DFT results

r²SCANh predicts that AlSc3O6 in R-3, #148 has a theoretical VBM–CBM gap of 6.0 eV.

r²SCAN predicts that rutile tantalum dioxide in P4_2/mnm, #136 has a bulk modulus B_0 of 274 GPa.

r²SCAN gives the (311) surface of Mg2Th in Fd-3m, #227 a workfunction of 3.5 eV.

r²SCAN predicts that Co2Hf3Si3 in Cmcm, #63 has a modulus of rigidity of 112 GPa and a Young's modulus E of 279 GPa.

r²SCAN+rVV10 gives Cs2SiCl6 in Fm-3m, #225 a magnetic moment per atom of 0.0 μB/atom.

the RPA on formation and cohesion (on r²SCAN's orbitals) gives GaInAsP in R3m, #160 a RPA-calculated E_form of -0.33 eV per atom and an E_coh (RPA) of 3.17 eV per atom.

r²SCAN gives TiHf2N2 in C2/m, #12 a modulus of rigidity of 133 GPa and a Young's modulus E of 331 GPa.

PBEsol+DMFT at 600 K with a fixed double counting, paramagnetic gives In4Mn in Im-3m, #229 a DMFT gap in the paramagnetic phase of 0.0 eV, an instantaneous local moment (DFT+DMFT) of 2.713 Bohr magnetons and a DMFT local moment m_loc on long timescales of 2.02 Bohr magnetons.

r²SCAN predicts that RuTc in P-6m2, #187 has a mean atomic volume of 14 A^3/atom.

r²SCAN gives MnGa2 in P-1 a modulus of rigidity of 26 GPa and a Young's modulus E of 69 GPa.

AFQMC on cohesion (with the RPA's size correction) gives ScRbO2 in P6_3/mmc, #194 an atomisation energy per atom calculated with AFQMC of 5.51 eV per atom and a fraction of the cohesive energy due to electron correlation of 35 %.

r²SCAN predicts that the (101) surface of K2BaF4 in I41/amd has a specific surface energy of 0.4 J m⁻².

r²SCAN predicts that AlNi6Ge in P4/mmm, #123 has a largest atomic magnetic moment of 0.34 Bohr magnetons, a μ_0M of 0.17 T, a Fermi-level spin polarization magnitude of 73 % and an energy advantage of parallel spin alignment over the best alternative arrangement of 13 meV per magnetic atom.

r²SCAN gives RhSrGe2 in Cmcm, #63 a ΔE_f of -0.7 eV per atom.

AFQMC on the volume (with the RPA's size correction) predicts that Al2GeTe in I-42d has a bulk modulus from auxiliary-field quantum Monte Carlo of 57.5 GPa, an AFQMC equilibrium volume of 26.60 A^3/atom and a volume correction ΔV/V from AFQMC of -0.6 %.

HSE gives HfSr4O6 in R-3c, #167 a theoretical VBM–CBM gap of 5.4 eV.